Calculated properties

When the zinc platinum oxide ZnPtO2 (space group P42/mmc) is calculated with r²SCAN, the ΔH_f is -0.98 eV per atom.
We ran r2SCAN+rVV10 on Ag3Ru5Te10 (space group P21/c) and found that its ΔH_f is -0.16 eV per atom.
We ran r²SCAN on the barium rhenium nitride Ba3ReN3 (space group P63/m) and found that its ΔH_f is -0.83 eV per atom.
When the magnesium zinc fluoride MgZnF4 (space group Cmmm) is calculated with r²SCAN, the ΔH_f is -3.21 eV per atom.
We ran HSE06+D3 on HfS3 (space group P21/m) and found that its ΔH_f is -1.41 eV per atom.
When the sodium manganese titanium sulfide Na2MnTiS4 (space group P2/m) is calculated with r²SCAN, the ΔH_f is -1.40 eV per atom.
When the zirconium aluminum carbide Zr5Al3C (space group P63/mcm) is calculated with r²SCAN, the ΔH_f is -0.57 eV per atom.
We ran r2SCAN+rVV10 on InGeTe3 (space group P-31m) and found that its ΔH_f is -0.26 eV per atom.
We ran r²SCAN on the yttrium titanium oxide Y2Ti3O9 (space group Pnma) and found that its ΔH_f is -3.53 eV per atom.
When the lead tin oxide PbSn2O6 (space group Pbcn) is calculated with r²SCAN, the ΔH_f is -1.55 eV per atom.
When the bismuth antimonide BiSb (space group I4mm) is calculated with r2SCAN+rVV10, the ΔH_f is 0.01 eV per atom.
We ran r2SCAN+rVV10 on the mercury cadmium zinc bromide Hg2CdZnBr8 (space group R3m) and found that its ΔH_f is -0.75 eV per atom.
We ran PBEsol on V2Au3N (space group P-3m1) and found that its ΔH_f is -0.55 eV per atom.
When the lead cerium nitride PbCeN (space group P4/nmm) is calculated with r²SCAN, the ΔH_f is -1.17 eV per atom.
When ScCdCuTl2Te4 (space group R3m) is calculated with r²SCAN, the ΔH_f is -0.65 eV per atom.
We ran SCAN on the potassium niobium nitride KNbN2 (space group I-42d) and found that its ΔH_f is -1.01 eV per atom.
When the lithium cobalt boride LiCoB4 (space group Cmmm) is calculated with r²SCAN, the ΔH_f is -0.15 eV per atom.
When FePdP6 (space group C2/m) is calculated with r²SCAN, the ΔH_f is -0.38 eV per atom.
When Sn2As3P (space group Imm2) is calculated with HSE06, the ΔH_f is -0.01 eV per atom.
When CuRbTeSe3 (space group P212121) is calculated with r²SCAN, the ΔH_f is -0.49 eV per atom.
We ran r²SCAN on rock-salt YS (space group Fm-3m) and found that its ΔH_f is -2.26 eV per atom.
When the rhenium ruthenium osmium boride ReRuOsB6 (space group Amm2) is calculated with r²SCAN, the ΔH_f is -0.36 eV per atom.
When W2CuGaAl4 intermetallic (space group P2221) is calculated with r²SCAN, the ΔH_f is -0.16 eV per atom.
We ran r²SCAN on the titanium molybdenum carbide TiMo2C3 (space group P63/mmc) and found that its ΔH_f is -0.49 eV per atom.
When RbAsS2 (space group C2/c) is calculated with r2SCAN+rVV10, the ΔH_f is -0.73 eV per atom.
When ScTiH4 (space group R-3m) is calculated with r2SCAN+rVV10, the ΔH_f is -0.65 eV per atom.
When the copper nickel oxide CuNi3O4 (space group I4/mmm) is calculated with r2SCAN+U, the ΔH_f is -1.07 eV per atom.
We ran HSE06 on post-perovskite PtCaO3 and found that its ΔH_f is -1.62 eV per atom.
We ran HSE06 on Ba2LaAs2Br (space group P-3m1) and found that its ΔH_f is -1.78 eV per atom.
We ran r²SCAN on the calcium zirconium selenide CaZrSe2 (space group R-3m) and found that its ΔH_f is -1.72 eV per atom.
We ran r2SCAN+rVV10 on ScSbTe3 (space group Pnma) and found that its ΔH_f is -0.76 eV per atom.
When the hafnium tantalum carbide HfTaC2 (space group Fd-3m) is calculated with r²SCAN, the ΔH_f is -0.93 eV per atom.